First-principles data

[PBEsol] Sr3HfTi2O9 in P-3m1, no. 164, -3% isotropic strain within the (0001) plane (remark: without LO-TO splitting): top optical phonon = 905 cm⁻¹
[GFN1-xTB (tight binding)] SnGeSi4N8 in Pm, no. 6: mean electron mass = 1.51 electron masses